DFT results

A gold dopant on a bismuth site (AuBi) in rhombohedral Bi2Te3 was studied in r²SCAN+rVV10 (remark: this charge state isn't settled), where its distance from the Au atom to its nearest neighbour, Te (charge +2) equals 2.71 Å, its displacement of the Au atom from the lattice site (charge +2) equals 0.34 Å, its distance from the Au atom to its nearest neighbour, Te (charge 0) equals 2.73 Å, its displacement of the Au atom from the lattice site (charge 0) equals 0.25 Å, its distance from the Au atom to its nearest neighbour, Te (charge -2) equals 2.65 Å and its displacement of the Au atom from the lattice site (charge -2) equals 1.32 Å.